## Si dangling bond (backed by two O and one Si) with added OH near the interface of SiO2 on Si(001) (model 2), 0.9 Å into the amorphous SiO2 from interface 1
HISS results
remark: one site in one model; a nearby site is lower; a lower state of another sort isn't counted; the site was built around H, so may be tight; a lower structure may be missing; not checked against measurements
free-radical OH binding energy (positive for binding), total charge 0 unchanged: 5.48 eV